Computed values

Formula & System & Functional & Remark & Frozen-geometry removal energy E_rem of neutral Hf [eV] \\
\hline
initially bare amorphous HfO2, then modified (O replaced by 2 Br: 2.5 per nm²) & recoil ejection of Hf from the surface, kick along the outward normal to the Hf atom, which has 3 Hf-O and 4 Hf-Br bonds to the surface and lies 1.62 Å below the highest atom, 1.19 nm² cell at 0 K & r²SCAN+rVV10 on r²SCAN geometries & not checked against measurements; a learned potential made the glass & 21.87 \\